Calculated properties

Compound & Symmetry & Functional & States at the Fermi level per eV per atom of its element (Ni 3d) & States at the Fermi level per eV per atom of its element (Al 3p) \\
\hline
intermetallic NiAl3 & #86 & r2SCAN meta-GGA & 0.29 & 0.25 \\